DFT results

Q: What does PBEsol with a finer k-mesh on r²SCAN+rVV10 geometries give for a w-Al0.67Sc0.33N(0001) capacitor (Pt(111) electrodes, shorted, V = 0) (film: 8 cation layers, single domain, alloy ordering: zigzag minority-cation chains, electrodes: FCC Pt strained to film, interfaces: abrupt) (remark: the same calculation in r2SCAN+rVV10 missed its lab check; includes any change in the interface's bonding)?
A: The switching-induced shift of the electron injection barrier (P away from minus toward the electrode) is -0.33 eV.

Q: What does HSE06 ΔSCF on r²SCAN+rVV10 geometries give for an O atom (in O2; bonded to O, and to C of the surface; accepting an H bond from O) of reacted O2 (turned into CH3O2 (with CH3 from the slab, on Si)) on silylated SiO2 (α-cristobalite, (101) face) with 2.4 –OSi(CH₃)₃ and 2.4 residual OH per nm² (adsorbed at a surface density of 0.61 × 10¹⁴ per cm²) (remark: not checked against measurements; one of several forms of this termination; other products may be lower; less sure, as electrons probably drifted into a level that the hole pulls down)?
A: The O 1s CLS relative to O coordinated to 2 H in an isolated H2O molecule is -0.82 eV.

Task: estimate the r²SCAN-D4//ωB97X-D3(BJ) result for the gas-phase dissociative electron attachment e⁻ + SiMe3(Me-amd) → SiMe2(Me-amd)⁻ (rearranged) + CH3 (Me-amd: N,N'-dimethylacetamidinato) (remark: not checked against measurements).
Answer: thermochemical onset at 0 K 2.59 eV

Task: estimate the harmonic transition-state theory on optB88-vdW//rev-vdW-DF2 result for the reaction C2H5* → CH3* + CH2* on Si-terminated hexagonal MoSi2(10-11) (remark: the same calculation in rev-vdW-DF2 missed its lab check on barriers).
Answer: log10 of the forward rate coefficient in s⁻¹ at 200 °C -8.4, log10 of the forward rate coefficient in s⁻¹ at 300 °C -4.6, log10 of the forward rate coefficient in s⁻¹ at 400 °C -1.9 and log10 of the reverse rate coefficient in s⁻¹ per surface site at 300 °C, for unit coverages of the reacting species -6.8

Task: estimate the ωB97M-V//ωB97X-D3(BJ) result for dissociative electron attachment to gas-phase Au(N2) giving Au⁻ + N2 (remark: not checked against measurements; unsure, as CCSD(T) disagrees).
Answer: thermochemical onset at 0 K -1.85 eV

Q: What does scalar-relativistic r²SCAN give for an isolated system of one neutral nitrogen atom and one neutral arsenic atom (lowest-energy electronic solution found)?
A: The highest occupied molecular orbital energy at a separation of 0.9 Å is -4.04 eV, the highest occupied molecular orbital energy at a separation of 1 Å is -5.29 eV, the highest occupied molecular orbital energy at a separation of 1.1 Å is -6.19 eV, the highest occupied molecular orbital energy at a separation of 1.2 Å is -6.77 eV, the highest occupied molecular orbital energy at a separation of 1.3 Å is -7.15 eV and the highest occupied molecular orbital energy at a separation of 1.4 Å is -7.42 eV.

Task: estimate the r²SCAN with semicore states result for an O atom (bonded to 2 Ga and 1 Zn at 1.85 to 1.99 Å) in low-density a-InGaZnO4 model with ρ = 5.53 g·cm⁻³ (defect-free, melt-quenched sample 1) (remark: such values missed their lab check; a learned potential made the glass).
Answer: ¹⁷O quadrupolar coupling constant C_Q 4.79 MHz

Task: estimate the r²SCAN result for monoclinic (P21/c) ZrO2 with Be on 3.12% of the cation sites and compensating vacancies on 1.56% of the O sites (stress-free, one quasi-random Zr31BeO63 cell) (remark: not checked against measurements).
Answer: pseudocubic short-axis length 5.145 Å, intermediate pseudocubic lattice constant 5.216 Å and longest pseudocubic lattice constant 5.335 Å